crystal & space group & system & method & remark & result \\
\hline
ordered Cd$_{0.6}$Zn$_{0.4}$Se & Cm, monoclinic & - & PBEsol & - & atomic volume 25.6 Å³ per atom \\
Pb$_3$ZnSTe$_2$Se & Pm, monoclinic & - & PBEsol & - & hole conductivity effective mass (directional harmonic mean) 0.229 m_0; G$_{VRH}$ 15.69 GPa; Young's modulus E in the Hill approximation 40.44 GPa; highest zone-center phonon frequency of the computed cell 218.0 cm⁻¹; ΔH$_{mix}$ relative to Pb$_3$ZnSTe$_3$ (Amm2) and Pb$_3$ZnSSe$_3$ (Amm2) 12.49 meV per atom; Poisson's ratio from the Hill-averaged bulk and shear moduli 0.289 \\
YNbN$_2$ & Pnma, orthorhombic & - & LDA & - & average DOS within approximately ±0.4 eV of the Fermi level 0.275 states/eV per atom \\
CuInAl$_4$O$_8$ & F$\bar{4}$3m, cubic & neutral point defect $\mathrm{V_{Cu}}$, supercell size: 56 atoms & r2SCAN & - & average outward displacement of the defect's nearest neighbors 0.024 Å; maximum displacement of a host atom from its unrelaxed position 0.030 Å \\
Mg$_2$Zn$_4$Se$_3$Te$_3$ & Cm, monoclinic & point defect $\mathrm{Bi_{Te}}$ (next to 4 Zn), 1 in every 9 substituted & r2SCAN & - & computed max. energy gap near E$_F$ 1.180 eV; computed HOMO-LUMO gap 0.000 eV \\
(11$\bar{2}$0) CsMnInCl$_6$ surface & P312, trigonal & 13.1 Å thin film & r2SCAN+rVV10 & - & electron affinity (EA) 3.82 eV \\
SrVSi2O7 & P21/m & Al substituting for V, 1 in 4 & PBEsol & doubtful: it relaxed to a cell whose proportions differ from the given one's by over 8% & net magnetic moment of the simulation cell (spin only) 2 μB; max. atomic spin moment m$_s$ 0.506 μB \\
BaSr$_2$FeO$_5$ & - & thin (010)-oriented layer, around 12 Å in thickness, indices relative to the ordered structure's axes, outermost O exchanged for Se & HSE06 & - & net magnetization 0.55 μ_B/atom \\
La$_6$In$_2$C & Fm$\bar{3}$m, cubic & - & r2SCAN+rVV10 & - & average DOS within approximately ±0.4 eV of the Fermi level 0.908 states/eV per atom \\
TiHf$_2$TaSe$_8$ & P2/m, monoclinic & - & HSE06+D3(BJ) & - & atomic volume 21.9 Å³ per atom \\
(010) CuMoO$_4$-III surface & P$\bar{1}$, triclinic & 14.5 Å thin film & BLYP & not the ground state; doubtful & vacuum work function 6.44 eV \\
(010) MgLa$_2$Pt$_2$Al$_3$ surface & Cm, monoclinic & 6.5 Å thin film & HSE06 & - & average DOS within approximately ±0.2 eV of the Fermi level 0.521 states/eV per atom \\
GaSF & P3m1 & - & HSE06+D3 & - & length of lattice vector a 3.643 Å; unit-cell edge length c 5.093 Å; mass per unit volume 3.427 g/cc; mean NN distance 1.937 Å; ⟨d$_{NN}$⟩ for Ga 1.759 Å \\
(100) Sc$_5$Co surface & C2/m, monoclinic & 5.1 Å thin film & r2SCAN+rVV10 & - & average DOS within approximately ±0.2 eV of the Fermi level 1.342 states/eV per atom \\
(010) CrCoP surface & Pnma, orthorhombic & 5.2 Å thin film & LDA & doubtful: the run may have ended in a false, metastable or unconverged electronic or spin state & net magnetization 0.00 μ_B/atom \\
BaSrNiF$_6$ & P3m1, trigonal & - & WC & - & formation enthalpy -3.10 eV/atom \\